Simulation summary

At the PBEsol level, the neutral v_S defect (site 2 of 4) in Zn3S2Se (P3m1) (supercell size: 36 atoms, reference: pure elements) shows a ΔEf of 3.75 eV. According to B3LYP, the neutral v_Ge defect in phenacite-type germanium nitride (28-atom supercell) has a calculated HOMO-LUMO gap of 1.639 eV, a total spin magnetic moment of the cell of 4 μB and a largest single-site spin moment (m_max) of 0.648 μB. According to LDA, the Ga_Sn defect (site 1 of 2) in ordered Sn0.75Ge0.25O2 (Immm) (1 out of 6) (remark: doubtful) has a total spin magnetic moment of the cell of 0.000 μB and a largest single-site spin moment (m_max) of 0.000 μB. At the PBE+D3(BJ) level, WReS2Se2 (P-6m2) shows a volume of 18.2 Å3/atom. At the PBEsol level, CuMnAl2(110) surface (P4/mmm) (7.9 Å thick) shows a magnetic moment per atom of 0.62 Bohr magnetons per atom. At the PBE level, the (001) surface of C49 TiSi2 (Cmcm) (7.2 Å film) shows an electronic density of states near the Fermi level (within about 0.2 eV) of 0.458 states/eV per atom. At the LDA level, ordered InAs0.6Sb0.4(100) surface (Imm2) (9.0 Å thick) shows an E_vac − E_CBM of 4.17 eV. According to PBE, the (10-10) surface of cinnabar-type CdTe (P3221) (9.3 Å film) has an ionization energy of 5.06 eV. Experimentally, CdTe (F-43m) has an ionisation energy of 5.78 eV.